Within GGA-PBEsol, RbZnP (P-6m2) (remark: doubtful) is found to have a mean electronic relative permittivity of 8.147 and a long-wavelength refractive index (mean over directions) of 2.854.
ordered NaInSi$_{0.5}$Ge$_{1.5}$O$_{6}$ (P1) was studied in HLE16, where its mean electronic relative permittivity equals 2.821 and its long-wavelength refractive index (mean over directions) equals 1.680.
Within r²SCAN, Ga$_{2}$SeS$_{2}$ (Imm2) (remark: doubtful) is found to have a mean electronic relative permittivity of 5.911 and a long-wavelength refractive index (mean over directions) of 2.431.
Cs2KRbCa4Sb4 (I4mm) (-0.5% uniaxial strain along [100]) was studied in r2SCAN+D4, where its mean electronic relative permittivity equals 5.504 and its long-wavelength refractive index (mean over directions) equals 2.346.
Within GGA-PBEsol, Rb5NaS2Te (P4/mmm) is found to have a mean electronic relative permittivity of 3.052 and a long-wavelength refractive index (mean over directions) of 1.747.
RbLiTl2BrCl3 (Pm) was studied in EV93, where its mean electronic relative permittivity equals 3.009 and its long-wavelength refractive index (mean over directions) equals 1.735.
Within GGA-PBEsol, NaKAsH (P3m1) (remark: doubtful) is found to have a mean electronic relative permittivity of 5.630 and a long-wavelength refractive index (mean over directions) of 2.373.
Within LDA, AlLiCs$_{2}$Cl$_{6}$ (Fm$\bar{3}$m) (at a pressure of 1.5 GPa) is found to have a mean electronic relative permittivity of 3.204, a long-wavelength refractive index (mean over directions) of 1.790 and a birefringence (extraordinary less ordinary index) of 0.000.
Ba$_{5}$AsP$_{7}$ (Cm) was studied in r2SCAN+D4 (remark: doubtful), where its mean electronic relative permittivity equals 8.564 and its long-wavelength refractive index (mean over directions) equals 2.926.
BaO (F$\bar{4}$3m) was studied in LDA, where its mean electronic relative permittivity equals 3.983, its long-wavelength refractive index (mean over directions) equals 1.996 and its birefringence (extraordinary less ordinary index) equals 0.000. Experimentally, BaO (Fm-3m) has an electronic permittivity of 4 (298 K) and a refractive index of 1.98 (at 589 nm, made by fusion).
Within GGA-PBEsol, Na3La2AcTe6 (C2/m) is found to have a mean electronic relative permittivity of 7.230 and a long-wavelength refractive index (mean over directions) of 2.689.
CsRbAgSb (P21/m) was studied in GGA-PBEsol (remark: doubtful), where its mean electronic relative permittivity equals 7.125 and its long-wavelength refractive index (mean over directions) equals 2.669.